## FeB4 (iron tetraboride) (space group Pnnm), (010)-oriented surface, 10.5-Å-thick slab
PBEsol results
surface energy per unit area: 3.86 J/m2

## Pt2BiSbSe2 (space group Pm)
TPSS results
remark: doubtful: the average over energy may be far from the value at the Fermi level itself, and can even change the other way
DOS near EF (about ±0.4 eV): 0.446 states/eV per atom

## AuIn2Sn2Sb (space group R-3m), (11-20) surface, 5.4 Å film
r²SCAN results
WF: 4.00 eV

## Sn4Zn4Te7Se (space group Cm)
rev-vdW-DF2 results
remark: doubtful
DOS near EF (about ±0.4 eV): 0.148 states/eV per atom

## HfPo (space group P6_3/mmc)
HSEsol results
calculated VBM–CBM gap: 0.00 eV

## BaTa6O16 (space group Amm2), ruthenium substitutional on tantalum (RuTa) (site 4 of 4), 16.7% Ru doping
r²SCAN results
remark: doubtful: the moment doesn't fit the electron count, so bands are partly filled on this k-mesh
calculated ε(lowest unoccupied) − ε(highest occupied): 0.000 eV

## AuOCl (gold oxychloride) (space group R-3), neutral antisite chlorine on the gold sublattice (ClAu), 36-atom host supercell, chemical potentials taken from the elemental phases
GAM results
remark: doubtful: it includes the strain energy of another functional's geometry
energy of formation: 2.16 eV

## Ti3Pt2Zn (space group Pmma), hafnium substitutional on titanium (HfTi) (next to 4 Pt, 4 Ti and 4 Zn), substituted fraction x = 1/12
PET-OMat-S (machine-learned potential) results
substitution energy E_sub: 0.17 eV

## δ-Pd2Al3
r2SCAN-L results
DOS near EF (about ±0.4 eV): 0.240 states/eV per atom

## 6R-tantalum(IV) sulfide
HISS results
remark: doubtful: a reported test of magnetic order or of stability may not show what is said of it
DOS near EF (about ±0.4 eV): 0.414 states/eV per atom

## Sc3C2Sb (space group P63/mmc), neutral C vacancy, 36-atom cell, from the pure elements
LDA results
remark: doubtful: it includes the strain energy of another functional's geometry
energy of formation: -0.07 eV

## CaPt3P (space group Pm), neutral vacancy on the calcium sublattice (VCa), 30-atom host supercell, chemical potentials taken from the elemental phases
r2SCAN+SOC results
remark: doubtful: it includes the strain energy of another functional's geometry
energy of formation: 3.71 eV